Calculated properties

rev-vdW-DF2 run on hydroxylated (101) face of α-cristobalite SiO2 with 4.9 OH nm⁻² present as single silanols, band of the Hf-N stretch of N bonded to two C and Hf (mixed with the rock of CH3 bonded to N; one mode per cell) at the reacting site after the step O-Hf(C5H5)(NMe2)2* → O-HfH(C5H5)(NMe2)* + MeN=CH2 (earlier: HfCp(NMe2)3 binds at O-H and loses NMe2 as HNMe2), 1.6 nm² surface cell (remark: the product may have lower forms) finished: avg. bond length (stretching bonds) = 2.013 angstrom